DFT results

ZrW<sub>3</sub>O<sub>8</sub> [P-4m2]; PET-OMat-S (machine-learned potential) (remark: doubtful: it relaxed to a cell whose proportions differ from the given one's by over 8%); incompressibility 169 GPa